Crystal & Space group & Method & ΔHf [eV atom⁻¹] \\
\hline
Ba2Pt6GaSi & R-3m & r2SCAN meta-GGA & -0.86 \\
Pd3PtIn & P-1 & r2SCAN meta-GGA & -0.39 \\
GaMo3Te3 & P6_3/m & r²SCAN+rVV10 & -0.21 \\
K2HgAcF8 & P-1 & r2SCAN meta-GGA & -2.94 \\